Nb₅Ru₃ (P4/mmm) was studied in r2SCAN-L (remark: doubtful: it includes the strain energy of another functional's geometry), where its enthalpy of formation equals -0.19 eV per atom.
Mg₂Zn₃Al₂ (C2/m) was studied in PBEsol, where its electronic density of states near the Fermi level (within about 0.2 eV) equals 0.309 states/eV per atom, its shear modulus (VRH average) equals 24.58 GPa, its aggregate Young's modulus Y (VRH) equals 65.54 GPa, its ν (Hill average) equals 0.333, its speed of sound (longitudinal, polycrystalline) equals 4.810 km/s and its transverse wave speed cT in a polycrystalline solid equals 2.405 km/s.
Within PBEsol, the NaAg₂Cl₃ (100) surface (I4/mmm) (3.9 Å thick) is found to have an electron affinity of 3.61 eV.
A film with its surfaces parallel to the (112̄0) planes of SrHgO₂ (around 12 Å in thickness) was studied in HSEsol, where its electron affinity equals 1.86 eV.
A substitutional Pb impurity at the Mn site in full-Heusler Co₂MnGa (substitution level 1/8) was studied in PBEsol+DMFT, where its largest paramagnetic-state d-shell local moment at long times equals 3.396 Bohr magnetons and its largest instantaneous d-electron local moment equals 3.587 Bohr magnetons.
Na substituting for Nb in NbRh (P4/mmm) (1 in 16) was studied in r2SCAN, where its electronic density of states near the Fermi level (within about 0.4 eV) equals 0.836 states/eV per atom.
A substitutional Sr impurity at the Cs site in CsKZnSn (P2₁/m) (substitution level 1/8) was studied in HSE06, where its calculated maximum gap around the Fermi energy equals 0.625 eV and its calculated E_gap (HOMO-LUMO) equals 0.000 eV.
A film with its surfaces parallel to the (100) planes of AgCu₄Al₂ (~8 Å thick, indexed on the ordered crystal's axes, outermost Ag replaced by Ir) was studied in optB88-vdW, where its electronic density of states near the Fermi level (within about 0.2 eV) equals 0.391 states/eV per atom.
the Ba₂HfOS₃ (010) surface (Immm) (10.0 Å thick) was studied in HSE06, where its average distance from each atom to its closest neighbor equals 2.550 Å, its vertical distance between the film's topmost and bottommost nuclei equals 8.320 Å and its shortest interatomic distance equals 2.068 Å.
Within HSE06, the (100) surface of PbS2 (Pnnm) (10.8 Å film) is found to have a surface energy σ of 0.32 J/m².
Within PBEsol, the (110) surface of In2AsSb (Pmc21) (3.9 Å film) is found to have an E_vac − E_VBM of 4.94 eV.
Within LAK, LN-type zinc metastannate (remark: doubtful: it includes the strain energy of another functional's geometry) is found to have an enthalpy of formation of -1.87 eV per atom.
BaAsF (Cmcm) was studied in HISS+SOC, where its calculated VBM–CBM gap equals 0.00 eV.
Within MACE-MPA-0 (machine-learned potential), VNiGa (P6̄m2) is found to have an incompressibility of 151 GPa.
Within r2SCAN+SOC, a substitutional Sr impurity at the Y site (next to 6 Ag and 4 Au) in Y₂AuAg₃ (P4mm) (substitution level 1/8) (remark: doubtful: it includes the strain energy of another functional's geometry) is found to have a ΔE_sub of 0.97 eV.
Within PBEsol, KRbMnF₅ (Pmmm) is found to have an enthalpy of formation of -2.68 eV per atom.
Ba₃IrC₃N₃ (P6₃/m) was studied in HSE06, where its calculated VBM–CBM gap equals 1.15 eV.
Within HSE06, Co3Ag (Pmmn) is found to have a volume per atom of 13.8 Å³/atom.
Within PBEsol, the Mn₂Rh₆B (111) surface (Fm3̄m) (8.9 Å thick) is found to have a calculated VBM–CBM gap of 0.00 eV.
Within PBEsol, Sr₂OTe (Cmcm) is found to have a shear modulus (VRH average) of 22.21 GPa, an aggregate Young's modulus Y (VRH) of 57.03 GPa, a ν (Hill average) of 0.284, a speed of sound (longitudinal, polycrystalline) of 3.924 km/s, a transverse wave speed cT in a polycrystalline solid of 2.157 km/s and a ΘD (elastic) of 236.5 K.
stannite Ag2CdGeSe4 (I-42m) was studied in r2SCAN, where its a equals 5.892 Å and its unit-cell parameter c equals 12.19 Å.
Au substituting for Ru (site 5 of 11) in Ru11Rh3 (P3m1) (3.03% Au) was studied in r2SCAN-L, where its electronic density of states near the Fermi level (within about 0.4 eV) equals 0.989 states/eV per atom.
the Y₃Au₂Ga (110) surface (P4/mmm) (5.0 Å thick) was studied in HISS (remark: doubtful: it includes the strain energy of another functional's geometry), where its surface energy σ equals 1.13 J/m².
Within r2SCAN, a substitutional Ni impurity at the Cu site in Ti₂FePt₂CuAl₂ (P4̄m2) (substitution level 1/4) is found to have an electronic density of states near the Fermi level (within about 0.4 eV) of 0.492 states/eV per atom, a spin polarisation of the electronic states near the Fermi level of 14.03 %, a net μ_spin per cell of 6.522 Bohr magnetons and a maximum spin magnetic moment on a single atom of 2.099 Bohr magnetons.
A film with its surfaces parallel to the (100) planes of TiRhSi (~12 Å thick, outermost Ti replaced by Hf) was studied in r2SCAN, where its electronic density of states near the Fermi level (within about 0.2 eV) equals 0.643 states/eV per atom.
A substitutional Cl impurity at the P site in chalcopyrite zinc silicon phosphide (I4̄2d) (substitution level 1/16) was studied in optB86b-vdW (remark: doubtful: it includes the strain energy of another functional's geometry), where its ΔE_sub equals 1.18 eV.
Within PBEsol+U, Ba2UNiO6 (Fm-3m) is found to have a net spin moment of 0.20 μ_B/atom.
A neutral vacant Ni site (next to 1 Cu and 11 Ni) in Ni₈Cu (I4/mmm) (27 atoms/cell) was studied in r2SCAN, where its average nearest-neighbor outward relaxation at the defect site equals -0.025 Å and its largest atomic shift in the host crystal equals 0.046 Å.
Within r2SCAN, CuHg₂BSe₃S (P1) is found to have a volume per atom of 21.7 Å³/atom.
A neutral vacant Hf site (site 1 of 2) in Hf₂Zr₂MoC₅ (R3m) (supercell size: 30 atoms, reference: pure elements) was studied in HSE06 (remark: doubtful: it includes the strain energy of another functional's geometry), where its formation energy E_f equals 10.42 eV.
A neutral vacant Si site (site 1 of 3) in Si₅GeSn₄ (I4̄m2) (supercell size: 30 atoms, reference: pure elements) was studied in r2SCAN+rVV10 (remark: doubtful: it includes the strain energy of another functional's geometry), where its formation energy E_f equals 2.00 eV.
Co₄Ni₃ (Immm) was studied in PBEsol, where its electronic density of states near the Fermi level (within about 0.2 eV) equals 1.056 states/eV per atom, its spin polarisation of the electronic states near the Fermi level equals -71.15 % and its maximum spin magnetic moment on a single atom equals 1.705 Bohr magnetons.